Computed values

According to PBEsol, B19 WIr [Pmma, no. 51] (biaxially strained by -0.8% in the (001) plane) (remark: without LO-TO splitting) has a highest zone-center phonon of 195 cm-1.